According to rVV10, TaMo2S2Se4 [P3m1] has an enthalpy of formation of -0.6 eV atom⁻¹.

According to PBEsol, Al2RhZr [Cmcm] has an enthalpy of formation of -0.8 eV atom⁻¹.